Calculated properties

| formula | space group | case | functional | remark | defect formation energy [eV] |
|---|---|---|---|---|---|
| MnPdNi2 | P4/mmm, #123 | C_i^{×}, 32 atoms per supercell, pure elements as reference | DFT-PBEsol | - | 0.13 |
| Pt3Ag2 | R-3m, #166 | V_Pt^{×} (next to 6 Ag and 6 Pt), 35-atom cell, Pt-rich growth conditions | DFT-PBEsol | - | 1.75 |
| SrCaMnSe3 | Cmcm | neutral Mn vacancy, 36-atom cell, from the pure elements | DFT-PBEsol | not the ground state | 1.18 |
| ordered In0.5Al0.5I2 | P21/m, #11 | V_In^{×}, 24 atoms per supercell, pure elements as reference | DFT (LDA) | doubtful: it includes the strain energy of another functional's geometry | 1.11 |
| BaSrGa2Al2 | P4mm, #99 | H_i^{×}, 24 atoms per supercell, pure elements as reference | rMS-RPBEl | doubtful: it includes the strain energy of another functional's geometry | -0.30 |
| MnPd9Ga2 | P4/mmm, #123 | V_Pd^{×} (site 3 of 4), 48 atoms per supercell, pure elements as reference | PET-OMat-S (machine-learned potential) | not the ground state | 0.95 |
| PtNi6AgAl8 | Cmmm, #65 | V_Ni^{×} (site 2 of 3), 32 atoms per supercell, pure elements as reference | DFT-PBEsol | - | 1.13 |
| KSrRhH6 | F-43m, #216 | H_i^{×}, 36 atoms per supercell, pure elements as reference | DFT-PBEsol | - | 1.34 |
| Pd5CdP | P4/mmm, #123 | V_Cd^{×}, 28 atoms per supercell, pure elements as reference | SCAN+rVV10 | doubtful: it includes the strain energy of another functional's geometry | 3.06 |
| HfV2P | Cmcm | neutral V vacancy, 24-atom cell, from the pure elements | MS-B86bl | doubtful: it includes the strain energy of another functional's geometry | 2.97 |
| Ca2PtAl3 | P63/mmc | neutral Al-on-Pt antisite, 36-atom cell, from the pure elements | PET-OMAD-S (machine-learned potential) | - | 2.38 |
| ordered CdSe0.75Te0.25 | P3m1, #156 | Cd_i^{×}, 48 atoms per supercell, pure elements as reference | r2SCAN-L | doubtful: it includes the strain energy of another functional's geometry | 1.61 |